First-principles data

| Formula | Symmetry | Case | Method | Position of the first maximum in the first derivative of the full-core-hole S K-edge XAS spectrum [eV] | Position of the first S K-edge XANES peak (full core hole) [eV] | σ_abs at the first S K-edge XAS peak (FCH) [Mb] | S K-edge XANES main peak position with a full core hole [eV] |
|---|---|---|---|---|---|---|---|
| SiS2F12 | R-3 | element: S, hole: whole | r²SCAN, with a whole hole | 2477.6 | 2478.0 | 1.434 | 2478.0 |